Computed values

CH2CO adsorbed on the Mo(111) surface by rev-vdW-DF2 (remark: this method missed its lab check on binding energies) → harmonic free energy of adsorption at 10 Pa and 200 °C -1.35 eV, harmonic free energy of adsorption at 10 Pa and 300 °C -1.09 eV, harmonic free energy of adsorption at 10 Pa and 400 °C -0.82 eV